Relaxed structures from a DFT study of interstitial Li at the C core of the basal 90° Shockley partial in SiC (P63mc)

They can include metastable forms and reference structures, such as a clean host or a free molecule. Learned potentials proposed many of the starting structures, and made any amorphous part.

The defect in the dipole's cell (C448LiSi448, charge +3), relaxed in r2SCAN:
897
Lattice="19.5527 -20.1928 -1.5565 17.7566 20.1928 1.5522 0 0 12.3107" pbc="T T T"
C 8.889 -5.503 -0.064
C 17.572 -17.965 -0.012
Si 19.367 -17.339 -0.007
C 19.453 -15.449 -0.009
Si 15.94 -14.79 -0.01
Si 21.241 -14.822 -0.01
C 15.97 -12.904 -0.011
C 21.283 -12.922 -0.012
Si 14.207 -12.27 -0.011
Si 19.511 -12.286 -0.011
Si 24.851 -12.307 -0.018
C 14.205 -10.4 -0.013
C 19.521 -10.396 -0.011
C 24.865 -10.399 -0.013
Si 12.43 -9.787 -0.014
Si 17.742 -9.764 -0.011
Si 23.082 -9.757 -0.011
Si 28.434 -9.762 -0.015
C 12.412 -7.914 -0.02
C 17.721 -7.872 -0.01
C 23.076 -7.846 -0.009
C 28.441 -7.832 -0.009
Si 8.883 -7.354 -0.036
Si 14.172 -7.281 -0.012
Si 19.49 -7.242 -0.009
Si 24.856 -7.204 -0.008
Si 30.234 -7.211 -0.016
C 14.132 -5.404 -0.009
C 19.438 -5.351 -0.007
C 24.83 -5.288 -0.003
C 30.257 -5.29 -0.02
Si 10.645 -4.888 -0.02
Si 5.403 -4.822 -0.024
Si 15.877 -4.749 -0.006
Si 21.201 -4.71 -0.008
Si 32.079 -4.696 -0.011
Si 26.618 -4.631 0.027
C 10.652 -3.055 -0.01
C 5.478 -2.932 -0.025
C 15.778 -2.857 0.001
C 21.091 -2.812 -0.01
C 32.156 -2.786 -0.015
Si 3.771 -2.259 0.005
Si 13.994 -2.256 0.003
Si 19.268 -2.2 -0.005
Si 24.654 -2.132 0.012
Si 30.373 -2.122 -0.027
C 13.794 -0.366 0.028
C 19.065 -0.313 -0.001
C 35.992 -0.305 -0.003
C 26.568 -2.688 0.082
C 4.013 -0.361 0.06
Si 5.842 0.187 0.051
Si 12.006 0.228 0.067
Si 27.197 0.552 0.335
Si 9.452 0.183 1.189
C 8.066 -3.028 1.361
Si 25.059 0.54 1.432
C 8.975 2.12 1.412
C 20.226 -17.981 1.535
Si 22.033 -17.36 1.541
C 22.119 -15.467 1.53
C 16.804 -15.431 1.528
Si 18.584 -14.805 1.528
Si 23.917 -14.846 1.526
C 13.326 -12.882 1.528
C 18.622 -12.912 1.528
C 23.954 -12.939 1.523
Si 16.857 -12.278 1.527
Si 22.177 -12.294 1.527
C 11.55 -10.408 1.526
C 16.86 -10.397 1.527
C 22.191 -10.395 1.528
C 27.54 -10.407 1.524
Si 9.773 -9.805 1.522
Si 15.085 -9.773 1.527
Si 20.408 -9.762 1.529
Si 25.759 -9.756 1.526
C 9.765 -7.941 1.51
C 15.064 -7.892 1.525
C 20.392 -7.862 1.53
C 25.761 -7.833 1.53
Si 11.53 -7.324 1.525
Si 16.825 -7.256 1.529
Si 22.166 -7.228 1.53
Si 27.547 -7.195 1.534
C 6.253 -5.456 1.514
C 11.509 -5.462 1.528
C 16.775 -5.37 1.532
C 22.12 -5.331 1.532
C 27.555 -5.271 1.545
Si 8.029 -4.883 1.456
Si 13.245 -4.788 1.529
Si 18.528 -4.727 1.532
Si 23.892 -4.683 1.533
Si 29.381 -4.666 1.533
C 2.877 -2.877 1.541
C 13.172 -2.896 1.542
C 18.418 -2.832 1.536
C 23.783 -2.783 1.534
C 29.448 -2.761 1.533
Si 6.358 -2.392 1.524
Si 11.402 -2.319 1.525
Si 16.614 -2.217 1.542
Si 21.942 -2.181 1.533
Si 33.108 -2.181 1.53
C 21.707 -0.295 1.53
C 33.34 -0.283 1.51
Si 19.898 0.33 1.54
Si 35.155 0.34 1.531
Si 29.93 0.409 1.513
C 19.732 2.22 1.542
Si 5.154 2.813 1.548
Si 10.772 2.767 1.519
Si 16.161 2.824 1.547
Si 21.47 2.871 1.541
Si 31.861 2.903 1.543
C 5.25 4.699 1.537
C 10.692 4.666 1.534
C 16.072 4.713 1.543
C 21.4 4.751 1.545
C 31.92 4.782 1.543
Si 7.056 5.321 1.509
Si 12.479 5.321 1.541
Si 17.841 5.357 1.543
Si 23.147 5.409 1.549
Si 28.428 5.466 1.546
C 7.078 7.233 1.528
C 12.447 7.229 1.542
C 17.801 7.251 1.543
C 23.121 7.283 1.546
C 28.427 7.324 1.542
Si 10.66 7.861 1.538
Si 16.015 7.871 1.543
Si 21.342 7.889 1.544
Si 26.652 7.921 1.546
C 10.659 9.776 1.542
C 16.007 9.765 1.544
C 21.329 9.765 1.542
C 26.644 9.778 1.537
Si 14.23 10.402 1.544
Si 19.557 10.395 1.543
Si 24.867 10.384 1.539
C 14.249 12.31 1.547
C 19.569 12.286 1.544
C 24.866 12.251 1.534
Si 16.038 12.927 1.547
Si 21.345 12.894 1.541
C 16.09 14.824 1.549
C 21.383 14.778 1.541
Si 17.886 15.446 1.549
Si 27.654 -2.113 1.594
C 11.173 -0.424 1.595
C 1.33 -0.319 1.551
C 16.401 -0.331 1.56
Si 3.132 0.298 1.569
Si 14.579 0.286 1.585
Li 7.199 1.267 1.593
C 3.345 2.189 1.553
C 14.389 2.179 1.552
C 30.083 2.291 1.554
C 24.921 2.38 1.552
Si 26.666 3.003 1.594
C 26.668 4.848 1.569
C 17.994 17.346 1.555
Si 16.246 17.991 1.553
C 28.151 -0.245 1.698
C 6.696 -0.561 1.764
C 8.271 -0.521 2.458
Si 8.806 -2.365 2.905
Si 8.883 -7.34 3.044
C 8.878 -5.479 3.019
Si 10.618 -4.833 3.049
Si 24.684 -2.132 3.044
C 30.778 -0.252 3.02
C 24.413 -0.244 3.005
C 7.963 4.685 3.04
C 17.569 -17.964 3.067
Si 19.364 -17.338 3.071
C 19.45 -15.448 3.068
Si 15.95 -14.777 3.068
Si 21.239 -14.82 3.068
C 15.976 -12.897 3.067
C 21.281 -12.921 3.065
Si 14.209 -12.272 3.068
Si 19.51 -12.286 3.067
Si 24.853 -12.307 3.061
C 14.207 -10.402 3.066
C 19.52 -10.396 3.067
C 24.866 -10.398 3.065
Si 12.433 -9.791 3.064
Si 17.742 -9.765 3.067
Si 23.083 -9.757 3.067
Si 28.434 -9.761 3.066
C 12.419 -7.924 3.059
C 17.721 -7.873 3.068
C 23.076 -7.846 3.068
C 28.441 -7.832 3.074
Si 14.174 -7.282 3.063
Si 19.489 -7.242 3.069
Si 24.857 -7.205 3.069
Si 30.234 -7.211 3.076
C 14.135 -5.405 3.064
C 19.437 -5.352 3.071
C 24.832 -5.291 3.069
C 30.259 -5.29 3.084
Si 5.403 -4.828 3.066
Si 15.876 -4.746 3.071
Si 21.2 -4.711 3.071
Si 32.083 -4.702 3.075
Si 26.62 -4.633 3.073
C 5.485 -2.947 3.075
C 10.573 -2.933 3.055
C 15.774 -2.852 3.079
C 21.088 -2.815 3.072
C 32.171 -2.799 3.08
C 26.573 -2.692 3.071
Si 3.77 -2.264 3.082
Si 13.984 -2.248 3.086
Si 19.268 -2.202 3.075
Si 30.399 -2.129 3.072
C 3.945 -0.36 3.114
C 13.706 -0.364 3.141
C 19.061 -0.315 3.075
C 35.989 -0.303 3.077
Si 0.494 0.321 3.096
Si 17.254 0.313 3.088
Si 22.547 0.365 3.052
Si 32.554 0.373 3.059
C 6.082 2.126 3.065
C 11.667 2.122 3.09
C 17.078 2.205 3.083
C 22.36 2.248 3.081
C 32.703 2.258 3.078
C 27.527 2.374 3.141
Si 7.992 2.816 3.051
Si 13.463 2.786 3.092
Si 18.83 2.846 3.08
Si 24.07 2.938 3.102
Si 34.485 2.877 3.078
Si 29.28 3.005 3.087
C 13.382 4.683 3.082
C 18.746 4.73 3.081
C 24.034 4.801 3.098
C 29.3 4.85 3.081
Si 9.779 5.302 3.071
Si 15.163 5.338 3.083
Si 20.502 5.377 3.082
Si 31.071 5.442 3.081
Si 25.783 5.452 3.103
C 9.764 7.219 3.077
C 15.125 7.24 3.083
C 20.466 7.263 3.082
C 25.772 7.313 3.088
Si 7.98 7.868 3.072
Si 13.337 7.863 3.083
Si 18.684 7.879 3.082
Si 23.994 7.907 3.084
Si 29.312 7.925 3.081
C 13.333 9.769 3.084
C 18.672 9.765 3.082
C 23.984 9.771 3.079
Si 11.555 10.419 3.082
Si 16.898 10.398 3.083
Si 22.21 10.39 3.08
C 11.567 12.344 3.086
C 16.916 12.297 3.085
C 22.215 12.27 3.08
Si 13.365 12.948 3.085
Si 18.697 12.915 3.084
Si 23.989 12.866 3.073
C 18.747 14.806 3.087
C 13.407 14.852 3.086
Si 20.532 15.419 3.084
Si 15.218 15.464 3.088
C 15.318 17.367 3.09
Si 18.9 17.974 3.095
Si 5.722 0.2 3.186
Si 11.833 0.221 3.194
Si 27.851 0.574 3.414
Si 8.336 0.218 4.3
C 8.055 -3.005 4.494
Si 29.991 0.545 4.503
C 8.813 2.09 4.526
C 20.226 -17.979 4.608
Si 22.035 -17.358 4.612
C 22.118 -15.466 4.604
C 16.802 -15.434 4.607
Si 18.584 -14.806 4.608
Si 23.917 -14.849 4.6
C 13.323 -12.887 4.607
C 18.622 -12.913 4.607
C 23.953 -12.94 4.598
Si 16.857 -12.278 4.607
Si 22.177 -12.295 4.604
C 11.55 -10.408 4.602
C 16.86 -10.397 4.607
C 22.191 -10.395 4.605
C 27.539 -10.408 4.601
Si 9.774 -9.805 4.597
Si 15.085 -9.772 4.605
Si 20.409 -9.761 4.606
Si 25.76 -9.756 4.604
C 9.766 -7.943 4.583
C 15.063 -7.889 4.604
C 20.393 -7.86 4.607
C 25.76 -7.832 4.608
Si 11.529 -7.321 4.589
Si 16.825 -7.255 4.607
Si 22.169 -7.226 4.608
Si 27.543 -7.186 4.613
C 6.256 -5.463 4.597
C 11.507 -5.456 4.581
C 16.773 -5.37 4.609
C 22.127 -5.326 4.609
C 27.533 -5.247 4.623
Si 8.02 -4.871 4.555
Si 13.25 -4.797 4.603
Si 18.527 -4.727 4.61
Si 23.903 -4.676 4.608
Si 29.336 -4.618 4.61
C 2.881 -2.869 4.623
C 13.183 -2.916 4.613
C 18.416 -2.833 4.614
C 23.816 -2.767 4.601
C 29.332 -2.635 4.606
Si 11.417 -2.363 4.626
Si 6.371 -2.314 4.612
Si 16.615 -2.218 4.618
Si 21.954 -2.18 4.605
Si 33.12 -2.18 4.61
C 1.345 -0.319 4.644
C 16.414 -0.331 4.625
C 21.714 -0.295 4.588
C 33.344 -0.284 4.606
Si 14.603 0.288 4.642
Si 19.897 0.331 4.608
Si 35.153 0.34 4.617
Si 25.116 0.399 4.59
C 3.368 2.185 4.634
C 14.404 2.181 4.625
C 19.728 2.22 4.618
C 24.962 2.287 4.629
C 30.133 2.385 4.621
Si 10.705 2.693 4.61
Si 5.203 2.781 4.636
Si 16.168 2.827 4.622
Si 21.465 2.871 4.618
Si 31.894 2.943 4.62
C 10.662 4.625 4.614
C 5.259 4.685 4.615
C 16.077 4.715 4.621
C 21.398 4.751 4.621
C 26.665 4.835 4.644
C 31.937 4.808 4.619
Si 7.061 5.315 4.605
Si 12.462 5.301 4.62
Si 17.844 5.358 4.621
Si 23.141 5.42 4.626
Si 28.427 5.455 4.629
C 7.079 7.231 4.609
C 12.439 7.219 4.62
C 17.802 7.252 4.621
C 23.118 7.29 4.623
C 28.427 7.318 4.622
Si 10.658 7.86 4.619
Si 16.016 7.871 4.621
Si 21.34 7.892 4.621
Si 26.653 7.92 4.624
C 10.659 9.776 4.62
C 16.008 9.766 4.622
C 21.328 9.767 4.62
C 26.644 9.776 4.615
Si 14.231 10.404 4.622
Si 19.556 10.395 4.621
Si 24.868 10.386 4.616
C 14.249 12.312 4.624
C 19.569 12.285 4.622
C 24.867 12.256 4.611
Si 16.039 12.928 4.624
Si 21.344 12.894 4.62
C 16.09 14.825 4.626
C 21.383 14.776 4.622
Si 17.887 15.447 4.627
C 17.994 17.348 4.633
Si 16.245 17.991 4.631
Si 27.389 -2.085 4.662
C 6.591 -0.411 4.696
Si 3.162 0.295 4.675
Si 26.666 2.985 4.667
C 11.027 -0.531 4.836
C 26.897 -0.238 4.763
C 9.483 -0.552 5.511
Si 8.975 -2.387 5.97
C 17.573 -17.965 6.143
Si 19.369 -17.339 6.147
C 19.453 -15.449 6.146
Si 15.94 -14.789 6.145
Si 21.242 -14.822 6.145
C 15.97 -12.904 6.145
C 21.283 -12.922 6.143
Si 14.207 -12.27 6.144
Si 19.512 -12.286 6.144
Si 24.853 -12.31 6.138
C 14.205 -10.4 6.143
C 19.521 -10.396 6.145
C 24.865 -10.4 6.142
Si 12.43 -9.787 6.141
Si 17.743 -9.764 6.145
Si 23.083 -9.757 6.144
Si 28.434 -9.762 6.141
C 12.412 -7.914 6.136
C 17.721 -7.872 6.145
C 23.076 -7.846 6.146
C 28.441 -7.832 6.147
Si 8.883 -7.353 6.119
Si 14.172 -7.281 6.143
Si 19.49 -7.242 6.146
Si 24.856 -7.204 6.147
Si 30.234 -7.211 6.139
C 8.889 -5.503 6.091
C 14.131 -5.404 6.146
C 19.438 -5.351 6.148
C 30.257 -5.289 6.135
Si 10.645 -4.886 6.135
Si 5.404 -4.819 6.134
Si 15.876 -4.748 6.149
Si 21.201 -4.71 6.147
Si 32.078 -4.696 6.144
C 10.652 -3.054 6.145
C 5.484 -2.93 6.137
C 21.091 -2.812 6.145
C 32.156 -2.785 6.14
Si 30.372 -2.122 6.128
C 24.275 -0.261 6.109
C 30.639 -0.224 6.084
Si 22.499 0.361 6.137
Si 32.503 0.377 6.129
C 11.698 2.124 6.147
Si 7.957 2.73 6.109
C 7.96 4.649 6.131
Si 9.765 5.289 6.149
C 24.83 -5.288 6.152
Si 26.618 -4.631 6.183
C 15.777 -2.856 6.156
C 26.568 -2.688 6.237
Si 13.992 -2.254 6.159
Si 3.783 -2.244 6.166
Si 19.268 -2.2 6.151
Si 24.655 -2.132 6.167
C 13.79 -0.365 6.183
C 4.048 -0.349 6.226
C 19.065 -0.313 6.154
C 35.992 -0.304 6.153
Si 11.997 0.23 6.227
Si 0.488 0.323 6.17
Si 17.246 0.312 6.167
C 6.102 2.137 6.186
C 17.075 2.204 6.163
C 22.354 2.248 6.154
C 32.694 2.257 6.156
C 27.517 2.357 6.217
Si 13.476 2.797 6.156
Si 18.829 2.844 6.16
Si 24.068 2.94 6.15
Si 34.482 2.874 6.159
Si 29.272 2.962 6.175
C 13.388 4.69 6.158
C 18.745 4.729 6.16
C 24.033 4.802 6.159
C 29.294 4.824 6.167
Si 15.166 5.341 6.158
Si 20.502 5.376 6.161
Si 31.066 5.433 6.16
Si 25.783 5.45 6.177
C 9.76 7.214 6.154
C 15.127 7.241 6.159
C 20.466 7.262 6.16
C 25.772 7.311 6.165
Si 7.98 7.868 6.151
Si 13.338 7.861 6.158
Si 18.684 7.879 6.16
Si 23.994 7.907 6.162
Si 29.312 7.926 6.159
C 13.335 9.766 6.159
C 18.672 9.765 6.16
C 23.984 9.77 6.156
Si 11.557 10.414 6.16
Si 16.898 10.399 6.161
Si 22.211 10.39 6.158
C 11.573 12.333 6.164
C 16.916 12.298 6.163
C 22.216 12.269 6.157
Si 13.368 12.946 6.164
Si 18.697 12.916 6.162
Si 23.99 12.863 6.152
C 13.413 14.849 6.167
C 18.748 14.808 6.164
Si 20.533 15.424 6.164
Si 15.221 15.463 6.166
C 15.325 17.365 6.17
Si 18.903 17.975 6.176
Si 5.928 0.239 6.285
Si 27.198 0.552 6.49
Si 9.409 0.206 7.359
C 8.069 -3.028 7.516
Si 8.028 -4.879 7.611
Si 25.058 0.54 7.588
C 8.972 2.097 7.574
C 20.227 -17.981 7.689
Si 22.037 -17.361 7.691
C 22.118 -15.468 7.686
C 16.804 -15.431 7.683
Si 23.918 -14.852 7.678
Si 18.584 -14.805 7.683
C 13.326 -12.882 7.683
C 18.622 -12.912 7.683
C 23.954 -12.942 7.679
Si 16.857 -12.278 7.683
Si 22.178 -12.296 7.682
C 11.55 -10.408 7.681
C 16.86 -10.397 7.682
C 22.191 -10.396 7.683
C 27.54 -10.408 7.679
Si 9.773 -9.804 7.678
Si 15.085 -9.773 7.682
Si 20.408 -9.762 7.684
Si 25.76 -9.757 7.681
C 9.765 -7.941 7.665
C 15.064 -7.892 7.681
C 20.392 -7.862 7.685
C 25.761 -7.834 7.685
Si 11.53 -7.323 7.68
Si 16.825 -7.256 7.684
Si 22.166 -7.229 7.685
Si 27.547 -7.195 7.689
C 6.255 -5.458 7.669
C 11.509 -5.462 7.683
C 16.774 -5.37 7.687
C 22.12 -5.331 7.687
C 27.555 -5.271 7.7
Si 13.243 -4.786 7.684
Si 18.528 -4.727 7.688
Si 23.892 -4.683 7.689
Si 29.38 -4.666 7.688
C 2.88 -2.873 7.695
C 13.169 -2.895 7.697
C 18.418 -2.832 7.691
C 23.783 -2.783 7.689
C 29.448 -2.761 7.688
Si 6.369 -2.364 7.679
Si 11.398 -2.311 7.681
Si 16.613 -2.217 7.697
Si 21.942 -2.181 7.688
Si 33.108 -2.18 7.685
Si 27.654 -2.113 7.749
C 11.156 -0.419 7.747
C 1.333 -0.319 7.706
C 16.401 -0.331 7.715
C 21.708 -0.295 7.685
C 33.339 -0.283 7.666
Si 3.143 0.3 7.721
Si 14.577 0.286 7.739
Si 19.898 0.33 7.695
Si 35.154 0.34 7.686
Si 29.929 0.409 7.668
C 3.35 2.192 7.707
C 14.39 2.179 7.707
C 19.732 2.22 7.698
C 30.083 2.291 7.71
C 24.921 2.38 7.707
Si 5.179 2.797 7.702
Si 10.761 2.761 7.674
Si 16.161 2.824 7.702
Si 21.47 2.871 7.696
Si 31.861 2.904 7.698
Si 26.666 3.003 7.749
C 5.249 4.696 7.693
C 10.691 4.662 7.689
C 16.073 4.713 7.699
C 21.4 4.751 7.7
C 26.668 4.847 7.725
C 31.92 4.782 7.698
Si 7.057 5.313 7.668
Si 12.475 5.319 7.696
Si 17.841 5.357 7.698
Si 23.147 5.409 7.705
Si 28.428 5.466 7.702
C 7.078 7.231 7.684
C 12.446 7.228 7.697
C 17.801 7.251 7.699
C 23.121 7.283 7.701
C 28.427 7.324 7.697
Si 10.658 7.856 7.695
Si 16.015 7.871 7.699
Si 21.342 7.889 7.699
Si 26.652 7.921 7.702
C 10.659 9.773 7.698
C 16.007 9.765 7.7
C 21.329 9.765 7.697
C 26.645 9.778 7.692
Si 14.23 10.402 7.7
Si 19.557 10.395 7.699
Si 24.868 10.384 7.694
C 14.249 12.31 7.703
C 19.57 12.286 7.7
C 24.866 12.251 7.689
Si 16.039 12.927 7.702
Si 21.345 12.895 7.697
C 16.09 14.824 7.705
C 21.385 14.778 7.698
Si 17.886 15.446 7.705
C 17.994 17.346 7.711
Si 16.246 17.991 7.709
C 6.742 -0.527 7.909
C 28.151 -0.245 7.853
C 8.273 -0.526 8.625
Si 8.808 -2.36 9.058
Si 7.945 2.723 9.122
C 17.569 -17.964 9.222
Si 19.364 -17.338 9.224
C 19.45 -15.449 9.223
Si 15.95 -14.778 9.223
Si 21.239 -14.821 9.222
C 15.976 -12.897 9.223
C 21.281 -12.921 9.221
Si 14.209 -12.272 9.223
Si 19.51 -12.286 9.222
Si 24.854 -12.31 9.214
C 14.207 -10.403 9.222
C 19.52 -10.396 9.223
C 24.866 -10.4 9.22
Si 12.433 -9.791 9.219
Si 17.742 -9.765 9.222
Si 23.083 -9.758 9.222
Si 28.434 -9.762 9.22
C 12.419 -7.924 9.214
C 17.721 -7.873 9.223
C 23.076 -7.846 9.224
C 28.441 -7.832 9.229
Si 8.883 -7.34 9.199
Si 14.174 -7.282 9.218
Si 19.489 -7.243 9.224
Si 24.857 -7.205 9.224
Si 30.234 -7.211 9.231
C 8.878 -5.479 9.174
C 14.134 -5.405 9.219
C 19.437 -5.352 9.226
C 24.832 -5.291 9.225
C 30.259 -5.29 9.239
Si 5.405 -4.825 9.217
Si 10.618 -4.832 9.203
Si 15.876 -4.746 9.226
Si 21.2 -4.711 9.226
Si 32.083 -4.702 9.23
Si 26.62 -4.633 9.228
C 5.488 -2.946 9.222
C 10.574 -2.935 9.211
C 15.774 -2.852 9.233
C 21.088 -2.815 9.227
C 32.171 -2.799 9.235
C 26.573 -2.692 9.227
Si 3.776 -2.255 9.232
Si 13.983 -2.248 9.24
Si 19.268 -2.202 9.231
Si 24.683 -2.132 9.2
Si 30.399 -2.129 9.227
C 19.061 -0.315 9.23
C 30.777 -0.252 9.176
C 35.988 -0.303 9.231
C 24.413 -0.244 9.161
Si 0.493 0.321 9.246
Si 17.254 0.313 9.243
Si 22.547 0.365 9.208
Si 32.554 0.373 9.215
C 6.069 2.126 9.225
C 11.671 2.121 9.242
C 17.078 2.205 9.239
C 22.36 2.248 9.236
C 32.703 2.258 9.234
Si 13.463 2.785 9.245
Si 18.83 2.846 9.235
Si 34.485 2.877 9.233
Si 29.28 3.005 9.243
C 7.955 4.643 9.184
C 13.382 4.682 9.237
C 18.746 4.73 9.237
C 29.3 4.849 9.237
Si 9.763 5.283 9.221
Si 15.162 5.337 9.238
Si 20.502 5.377 9.238
Si 31.071 5.442 9.237
C 9.759 7.21 9.232
C 15.125 7.24 9.238
C 20.466 7.263 9.238
C 25.772 7.312 9.244
Si 7.98 7.866 9.225
Si 13.336 7.862 9.238
Si 18.684 7.879 9.237
Si 23.994 7.907 9.24
Si 29.312 7.925 9.237
C 13.333 9.768 9.239
C 18.672 9.765 9.237
C 23.984 9.77 9.234
Si 11.555 10.418 9.237
Si 16.899 10.399 9.238
Si 22.211 10.39 9.236
C 11.567 12.343 9.241
C 16.917 12.298 9.24
C 22.216 12.269 9.235
Si 13.365 12.948 9.24
Si 18.698 12.915 9.239
Si 23.99 12.866 9.228
C 18.748 14.807 9.242
C 13.407 14.852 9.242
Si 20.534 15.423 9.239
Si 15.217 15.464 9.243
C 15.317 17.366 9.245
Si 18.902 17.976 9.249
C 3.962 -0.354 9.262
C 13.705 -0.365 9.295
Si 5.757 0.235 9.287
Si 11.828 0.221 9.34
C 27.527 2.374 9.296
Si 24.07 2.937 9.257
C 24.034 4.801 9.253
Si 25.783 5.452 9.259
Si 27.851 0.574 9.569
Si 8.337 0.212 10.445
C 8.055 -3.009 10.649
C 8.805 2.085 10.649
C 9.766 -7.943 10.738
Si 11.529 -7.321 10.744
C 11.508 -5.456 10.737
Si 8.02 -4.873 10.709
C 21.714 -0.295 10.744
Si 25.116 0.399 10.746
Si 29.991 0.545 10.658
Si 7.062 5.305 10.738
C 20.224 -17.98 10.763
Si 22.03 -17.358 10.764
C 22.118 -15.466 10.76
C 16.802 -15.434 10.762
Si 18.583 -14.806 10.763
Si 23.916 -14.846 10.751
C 13.323 -12.887 10.762
C 18.622 -12.913 10.762
C 23.953 -12.939 10.753
Si 16.857 -12.278 10.762
Si 22.177 -12.294 10.758
C 11.55 -10.408 10.758
C 16.86 -10.397 10.762
C 22.191 -10.395 10.761
C 27.539 -10.409 10.756
Si 9.774 -9.806 10.753
Si 15.085 -9.772 10.76
Si 20.408 -9.761 10.761
Si 25.76 -9.756 10.759
C 15.063 -7.89 10.759
C 20.393 -7.86 10.763
C 25.76 -7.832 10.763
Si 16.825 -7.255 10.762
Si 22.169 -7.226 10.763
Si 27.543 -7.186 10.768
C 6.255 -5.463 10.75
C 16.773 -5.37 10.764
C 22.127 -5.326 10.764
C 27.533 -5.248 10.778
Si 13.25 -4.798 10.758
Si 18.527 -4.728 10.766
Si 23.903 -4.676 10.763
Si 29.336 -4.618 10.765
C 2.879 -2.871 10.771
C 13.184 -2.917 10.769
C 18.416 -2.833 10.769
C 23.816 -2.767 10.756
C 29.332 -2.635 10.761
Si 11.418 -2.366 10.78
Si 6.37 -2.319 10.753
Si 16.615 -2.218 10.772
Si 21.954 -2.18 10.761
Si 33.12 -2.18 10.765
Si 27.389 -2.084 10.817
C 6.584 -0.421 10.823
C 1.341 -0.32 10.794
C 16.414 -0.331 10.78
C 33.344 -0.284 10.762
Si 3.154 0.294 10.808
Si 14.603 0.288 10.795
Si 19.897 0.331 10.763
Si 35.153 0.34 10.772
C 3.365 2.183 10.792
C 14.404 2.181 10.78
C 19.728 2.22 10.774
C 24.962 2.287 10.784
C 30.133 2.385 10.777
Si 10.7 2.69 10.752
Si 5.2 2.778 10.78
Si 16.168 2.827 10.777
Si 21.465 2.871 10.773
Si 31.894 2.943 10.775
Si 26.666 2.984 10.823
C 10.659 4.622 10.768
C 5.258 4.681 10.776
C 16.077 4.715 10.776
C 21.398 4.751 10.776
C 26.665 4.835 10.8
C 31.937 4.808 10.775
Si 12.46 5.299 10.772
Si 17.844 5.358 10.776
Si 23.141 5.42 10.781
Si 28.427 5.455 10.785
C 7.08 7.225 10.76
C 12.438 7.217 10.774
C 17.802 7.252 10.776
C 23.118 7.29 10.779
C 28.427 7.317 10.777
Si 10.656 7.857 10.77
Si 16.016 7.871 10.776
Si 21.34 7.892 10.777
Si 26.653 7.92 10.78
C 10.658 9.774 10.775
C 16.008 9.766 10.777
C 21.328 9.767 10.775
C 26.644 9.776 10.77
Si 14.231 10.404 10.777
Si 19.556 10.396 10.776
Si 24.869 10.386 10.771
C 14.249 12.312 10.779
C 19.569 12.286 10.777
C 24.867 12.255 10.766
Si 16.039 12.928 10.779
Si 21.344 12.894 10.774
C 16.09 14.825 10.781
C 21.384 14.776 10.775
Si 17.886 15.447 10.781
C 17.993 17.348 10.786
Si 16.244 17.991 10.785
C 26.897 -0.238 10.918
C 11.03 -0.534 10.991
C 9.488 -0.553 11.665
Si 8.973 -2.393 12.123
C 30.639 -0.224 12.24
Si 7.987 2.772 12.202
C 24.275 -0.261 12.264
Si 0.487 0.323 12.323
Si 17.246 0.312 12.322
Si 22.499 0.361 12.292
Si 32.504 0.376 12.285
C 11.694 2.122 12.3
C 17.075 2.204 12.319
C 22.354 2.248 12.31
C 32.694 2.257 12.311
Si 13.475 2.797 12.31
Si 18.829 2.844 12.315
Si 24.068 2.94 12.306
Si 34.482 2.873 12.314
Si 29.272 2.962 12.331
C 7.961 4.663 12.279
C 13.386 4.689 12.312
C 18.745 4.729 12.315
C 24.033 4.802 12.314
C 29.294 4.824 12.322
Si 9.771 5.295 12.3
Si 15.166 5.34 12.313
Si 20.502 5.376 12.316
Si 31.066 5.433 12.315
Si 25.783 5.45 12.332
C 9.761 7.216 12.309
C 15.126 7.241 12.314
C 20.466 7.262 12.316
C 25.772 7.311 12.321
Si 7.98 7.866 12.302
Si 13.338 7.861 12.312
Si 18.684 7.879 12.315
Si 23.994 7.907 12.317
Si 29.312 7.926 12.314
C 13.334 9.766 12.314
C 18.672 9.765 12.315
C 23.984 9.77 12.312
Si 11.557 10.414 12.314
Si 16.898 10.398 12.316
Si 22.211 10.39 12.313
C 11.573 12.333 12.318
C 16.916 12.298 12.318
C 22.216 12.269 12.312
Si 13.368 12.946 12.319
Si 18.697 12.915 12.317
Si 23.99 12.863 12.307
C 13.413 14.849 12.322
C 18.747 14.807 12.319
Si 20.532 15.422 12.316
Si 15.221 15.463 12.321
C 15.325 17.365 12.325
Si 18.901 17.974 12.328
C 6.103 2.115 12.351
C 27.517 2.357 12.372
